Calculated properties

Task: estimate the r²SCAN result for AgHg(CO3)F (space group P-6).
Answer: formation energy from the elements -1.0 eV atom⁻¹

Task: estimate the r2SCAN+rVV10 result for RbBi(IO3)4 (space group Cc).
Answer: formation energy from the elements -0.7 eV atom⁻¹

Q: What does r2SCAN+rVV10 give for Hg3Ga2S2Br4 (space group Pnnm)?
A: The cell volume per atom is 28 Å3/atom.

Q: What does r²SCAN give for ScVB4 (space group P6/mmm)?
A: The cell volume per atom is 9 Å3/atom.

Q: What does r2SCAN+rVV10 give for tetragonal CsAuI3 perovskite?
A: The electron band mass is 0.20 mₑ.

Task: estimate the r²SCAN result for Ca3Rh8B6 (space group Fmmm).
Answer: G-modulus 95.5 GPa and Young's modulus 244 GPa

Task: estimate the rev-vdW-DF2 result for Bi2Po2Te (space group R-3m).
Answer: cell volume per atom 36 Å3/atom

Task: estimate the r²SCAN result for Ca3SbH(BH4)2 (space group P21).
Answer: density 2.27 g cm⁻³, energy relative to the most stable decomposition products 25 meV/atom and cohesive energy Ec 3.37 eV atom⁻¹

Task: estimate the r²SCAN result for KTlF2 (space group P4mm).
Answer: cell volume per atom 20 Å3/atom

Task: estimate the vdW-DF3-opt2 result for AuPO4 (space group Ibam).
Answer: formation energy from the elements -1.4 eV atom⁻¹

Task: estimate the r²SCAN result for Ac4MgAlSi6 (space group P63/mmc).
Answer: formation energy from the elements -0.6 eV atom⁻¹

Q: What does PBEsol with the coupling to phonons give for NaSrBe2Ge2 (space group P63/mmc)?
A: The linear specific heat coefficient is 9.79 mJ/(mol K²).

Task: estimate the r²SCAN result for K2(IO3)(NO3) (space group R3).
Answer: maximum electromechanical coupling coefficient k_t² 37.1 %, largest e33 over all crystal orientations 0.53 C/m2, maximum effective transverse piezoelectric coefficient e31,f 0.30 C/m2, highest thin-film figure of merit for energy harvesting (e31,f²/ε) 1.5 GPa, hydrostatic piezoelectric coefficient dh 51.6 pC/N and minimum principal piezoelectric strain coefficient for a field along the polar axis -6.4 pC/N

Q: What does r2SCAN+rVV10 give for Ba2N3 (space group P-1)?
A: The cell volume per atom is 22 Å3/atom.

Q: What does r2SCAN+rVV10 give for La2H5 (space group P4/nmm)?
A: The net transport spin polarization along the majority-spin direction is 0.0 %, the root-mean-square Fermi speed ⟨v_F²⟩^(1/2) is 3.75 10⁵ m/s, the minimum plasma energy ħω_p over all directions is 1.71 eV, the resistivity × mean free path (ρλ) is 29.5 10⁻¹⁶ Ω m², the ρ0λ along the optimal transport axis is 23.8 10⁻¹⁶ Ω m² and the ρλ along the worst axis is 57.0 10⁻¹⁶ Ω m².

Q: What does r2SCAN+rVV10 give for RbCl3 (space group Pnma)?
A: The cell volume per atom is 29 Å3/atom.